DFT results

formula; space group; functional; ΔHf [eV atom⁻¹]
Pb2SeTe; Cm; r2SCAN+rVV10; -0.52